We ran r2SCAN on CuOsO4 (space group Cmmm) (remark: with most of the surface rearranged) and found that its weighted surface energy γ̄ (Wulff shape) is 0.61 J m⁻², its percentage area of the main crystallographic form in the equilibrium habit is 79 %, its flatness of the equilibrium crystal shape is 1.47, its elongation of the Wulff polyhedron is 1.1, its Wulff shape sphericity Ψ is 0.85 and its ΔEf (5 nm particle) is -0.927 eV per atom.
We ran r2SCAN on Ni17CuSn4Se4 (space group P4mm) and found that its weighted surface energy γ̄ (Wulff shape) is 0.87 J m⁻², its percentage area of the main crystallographic form in the equilibrium habit is 58 %, its flatness of the equilibrium crystal shape is 2.92, its elongation of the Wulff polyhedron is 1, its Wulff shape sphericity Ψ is 0.76 and its ΔEf (5 nm particle) is -0.068 eV per atom.
When Sn2BiTe (space group R-3m) is calculated with r²SCAN+rVV10, the weighted surface energy γ̄ (Wulff shape) is 0.38 J m⁻², the flatness of the equilibrium crystal shape is 1, the elongation of the Wulff polyhedron is 1, the Wulff shape sphericity Ψ is 0.91 and the ΔEf (5 nm particle) is 0.043 eV per atom.
When La2HgO2 (space group I4/mmm) is calculated with r2SCAN, the weighted surface energy γ̄ (Wulff shape) is 0.69 J m⁻², the flatness of the equilibrium crystal shape is 1.36, the elongation of the Wulff polyhedron is 1, the Wulff shape sphericity Ψ is 0.88 and the ΔEf (5 nm particle) is -2.536 eV per atom.
When cubic dizirconium carbide is calculated with r2SCAN, the weighted surface energy γ̄ (Wulff shape) is 1.99 J m⁻², the flatness of the equilibrium crystal shape is 1, the elongation of the Wulff polyhedron is 1, the Wulff shape sphericity Ψ is 0.91 and the ΔEf (5 nm particle) is -0.454 eV per atom.
When K3Mo4O12 (space group R-3) is calculated with r²SCAN+U, the weighted surface energy γ̄ (Wulff shape) is 0.31 J m⁻², the percentage area of the main crystallographic form in the equilibrium habit is 78 % and the flatness of the equilibrium crystal shape is 1.
When calcite-type ferric borate is calculated with r²SCAN+U, the weighted surface energy γ̄ (Wulff shape) is 0.94 J m⁻², the percentage area of the main crystallographic form in the equilibrium habit is 73 %, the flatness of the equilibrium crystal shape is 1.34, the elongation of the Wulff polyhedron is 1, the Wulff shape sphericity Ψ is 0.88 and the ΔEf (5 nm particle) is -2.123 eV per atom.
When silver metagermanate (space group Pbcm) is calculated with r2SCAN, the weighted surface energy γ̄ (Wulff shape) is 0.48 J m⁻², the percentage area of the main crystallographic form in the equilibrium habit is 61 %, the flatness of the equilibrium crystal shape is 2.87, the elongation of the Wulff polyhedron is 1.04, the Wulff shape sphericity Ψ is 0.73 and the ΔEf (5 nm particle) is -0.886 eV per atom.
When Zr2CN (space group R-3m) is calculated with PBEsol, the weighted surface energy γ̄ (Wulff shape) is 1.65 J m⁻², the percentage area of the main crystallographic form in the equilibrium habit is 100 %, the flatness of the equilibrium crystal shape is 1, the elongation of the Wulff polyhedron is 1, the Wulff shape sphericity Ψ is 0.81 and the ΔEf (5 nm particle) is -1.282 eV per atom.
When sodium germanate (space group Cmc2_1) is calculated with r2SCAN, the weighted surface energy γ̄ (Wulff shape) is 0.71 J m⁻², the percentage area of the main crystallographic form in the equilibrium habit is 43 % and the flatness of the equilibrium crystal shape is 1.68.
When scandia (space group R-3c) is calculated with r2SCAN, the weighted surface energy γ̄ (Wulff shape) is 1.48 J m⁻², the percentage area of the main crystallographic form in the equilibrium habit is 55 %, the flatness of the equilibrium crystal shape is 1, the elongation of the Wulff polyhedron is 1.01, the Wulff shape sphericity Ψ is 0.93 and the ΔEf (5 nm particle) is -3.681 eV per atom.
When La3Sc2Al3O12 (space group Ia-3d) is calculated with r2SCAN (remark: with most of the surface rearranged), the weighted surface energy γ̄ (Wulff shape) is 1.60 J m⁻², the flatness of the equilibrium crystal shape is 1, the elongation of the Wulff polyhedron is 1, the Wulff shape sphericity Ψ is 0.96 and the ΔEf (5 nm particle) is -3.494 eV per atom.